Simulation summary

r2SCAN+rVV10 run on freestanding (101)-oriented rutile SnO2 (P42/mnm) film 7 cation layers thick, no adsorbates (remark: not checked against measurements) finished: surface stress along the 4.75 Å cell edge (tensile positive) = 2.93 N/m, surface stress perpendicular to the 4.75 Å cell edge (tensile positive) = 3.19 N/m, shear surface stress along the 4.75 Å cell edge (absolute value) = 0.00 N/m